Simulation summary

When CaNi2Cd3 (Cmcm, orthorhombic) is calculated with GGA-PBE, the maximum atom-resolved spin moment is 0.000 μB.
When Zr2PbSiO8 (I-4m2) is calculated with MACE-MPA-0 (machine-learned potential), the formation energy is -2.61 eV per atom.